When BaLa2O2 (space group I4/mmm) is calculated with r²SCAN, the spectral width of the hyperbolic region is 0.00 eV, the C* is 22, the CIE 1976 lightness (L*) is 60.5, the CIELAB red–green component is -1, the colour coordinate b* is 22 and the lowest of the three principal plasma energies is 0.52 eV.